## Ba5 Bi3 O1 (100) (I4/mcm)
RPBE results
remark: relaxed again to a volume 8% larger than its try's
energy of carbon adsorption with the revised Perdew–Burke–Ernzerhof (RPBE) functional: 4.34 eV

## CoBe (Pm-3m), (100) surface
RPBE results
energy of carbon adsorption with the revised Perdew–Burke–Ernzerhof (RPBE) functional: 0.61 eV